Simulation summary

r²SCAN+rVV10 run on bare Mo(110), gain peak (mostly the twist of CH2 bonded to two Mo and N) in the infrared difference spectrum (after less before, reacting groups only, field normal to the surface, 20 cm-1 line width) of the step NMe2* → MeN=CH2* + H* (earlier: NMe2 is adsorbed alone), 1.1 nm² cell (remark: such values missed their lab check in r2SCAN+rVV10; the product may have lower forms) finished: wave number (harmonic) = 1045 cm^-1
BEEF-vdW on rescaled rev-vdW-DF2 geometries run on inward transport of atomic sulfur at the PtSi (011) facet terminated by silicon, in the b < a < c setting, S surface density 1.3 atoms/nm², from the most stable site in the top 2.37 Å to the most stable site 2.37 to 4.73 Å below the surface (remark: not checked against measurements; a host atom moved far off its site; metastable, as a structure with a displaced host atom lies lower; the saddle leads to a state with a displaced host atom; not the effective barrier, as the route passes a lower minimum that would trap the atom) finished: transition-state energy relative to the initial state, excluding zero-point energy = 0.92 eV